First-principles data

compound	symmetry	case	theory	work function [eV]
Ga2NY4	I4/mmm	(001)-oriented surface, 22.3 Å film	DFT (LDA)	3.0